Calculated properties

Calculations on CuAlSeS in Cc (temperature: 600, bands: hse06, carriers: holes, doping: 19) with AMSET without the carriers' screening of phonons (r²SCAN's bands fitted to HSE06's, with spin-orbit coupling) yield a p-type Seebeck coefficient S (10¹⁹ cm⁻³, 600 K, AMSET) of 417 μV K⁻¹, a maximum p-type power factor at 600 K from AMSET of 12.7 μW/(cm K²), an AMSET best-axis power factor S²σ at optimal hole doping at 600 K of 14.6 μW/(cm K²), a p-type power factor anisotropy at 600 K (AMSET, best-axis peak over worst-axis value at the same doping) of 1.3 and a peak p-type ZT at 600 K with an assumed lattice thermal conductivity of 0.40.
Calculations on Sr3(BO3)As in P63/mmc with HSE yield a BTE-calculated a-axis lattice thermal conductivity κ_L at T = 300 K at the HSE06 level of 2.62 W/(m·K), a lattice contribution to the thermal conductivity along b at 300 K (Boltzmann transport, HSE06 hybrid functional) of 2.62 W/(m·K), a c-axis lattice thermal conductivity at 300 K from the Boltzmann transport equation with HSE06 of 2.26 W/(m·K), a mean free path above which phonons carry half of the heat at 300 K (Boltzmann transport, HSE06) of 20.7 nm, a mean lattice contribution to the thermal conductivity at 300 K with all elements monoisotopic (Boltzmann equation, HSE06) of 2.57 W/(m·K) and a fractional four-phonon scattering rate Γ_4/Γ_tot of heat-carrying phonons at 300 K from the HSE06 Boltzmann transport equation (BTE) of 9.1 %.